{"compound": "sinoite (disilicon dinitride oxide)", "system": "vacancy–B defect pair (v_N–B_Si), in its lowest form at each charge", "method": "HSE06", "remark": "the pair may not be bound; not checked against measurements", "relaxation volume ΔV_rel of the -2 charge state, Fermi energy at the valence band edge [Å^3]": 3.7, "charge-state -2 relaxation volume, Fermi level pinned to the conduction band edge [Å^3]": -14.9, "biaxial strain coefficient of the formation energy ((001) plane, tensile strain positive) in charge state -2, Fermi energy at the valence-band maximum [meV/%]": -14, "formation energy strain slope, uniaxial tension ∥ [100], q = -2, E_F − E_VBM = 0 [meV/%]": -57}